low-density a-InGaZnO₄ (ρ = 4.75 g/cm³), O atom (bonded to 2 In and 1 Ga; 3.39 Å from the defect) at an O vacancy holding one H (charge -1; as H on metal; the missing O was bonded to 2 In and 1 Ga; nearest metals Ga at 1.7 Å, In at 2.6 Å, Ga at 3.2 Å, Zn at 3.3 Å and In at 3.5 Å) by LAK on r2SCAN geometries (remark: such values missed their lab check; a learned potential made the glass; it may ionize in a larger cell; metals trap two of the electrons, and in HSE06 such forms are almost never as stable as charge +1; the sign means little, as η is near 1) → ¹⁷O QCC (C_Q) 4.63 MHz